O-atom loss on electron ionization of gaseous Zr(O)H<sub>2</sub> (products: ZrH<sub>2</sub>⁺ + O + 2 e⁻)
functional: B2GP-PLYP-D3(BJ)//ωB97X-D3(BJ)
remark: not checked against measurements
E<sub>th</sub> (thermochemical, 0 K): 15.00 eV

Sb_Cu substitutional defect at the Σ5(310)[001] STGB in fcc Cu, 1 Sb/(0.20 nm² GB), tension ⊥ GB, T = 0 K, fixed lateral cell, 40-site bicrystal, min. width 3.6 Å, GB–GB distance 12 Å, ε vs. clean bicrystal length, tension > 0
functional: RPBE
remark: not fully relaxed
σ<sub>n</sub> at ε = 18.75%: 7.8 GPa
σ<sub>n</sub> at ε = 19.5%: 7.9 GPa
σ<sub>n</sub> at ε = 21%: 7.6 GPa

Ta(NtBu)(NEt2)3 adsorbed on hydroxylated monoclinic HfO2(-111), with 2.3 terminal OH and 2.3 bridging OH per nm², adsorbed as the whole molecule, 0.57 per square nanometre
functional: RPBE-D3//r²SCAN+rVV10
remark: not checked against measurements; at best metastable, as a reacted form is lower in r2SCAN+rVV10
adsorption energy E<sub>ads</sub> (negative = exothermic): -1.43 eV

Ag<sub>2</sub>Ca (Imma, No. 74), r2SCAN-optimized geometry with lattice parameters a < b < c
functional: LAK + Boltzmann transport with a constant mean free path
remark: not checked against measurements
transverse orbital magnetoresistance ratio averaged over three axes for field times mean free path of 100 T nm: 2.6 %
transverse orbital magnetoresistance ratio averaged over three axes for field times mean free path of 1000 T nm: 51 %
orbital Δρ/ρ (B ∥ I, three-axis average, Bℓ = 100 T nm): 1.6 %
orbital Δρ/ρ (B ∥ I, three-axis average, Bℓ = 1000 T nm): 23 %